Calculated properties

crystal; functional; mean linear thermal expansion from 300 K to 1200 K in dynamics under a potential corrected by DFT [10⁻⁶/K]; size of the mean linear thermal expansion from 300 to 1200 K [10⁻⁶/K]; largest less least expansion among the cell's axes, from 300 K to 1200 K, in dynamics under a potential corrected by DFT [10⁻⁶/K]
pyrochlore TaTlO₃; PET-MAD corrected by r2SCAN; 8.6; 8.6; 0.0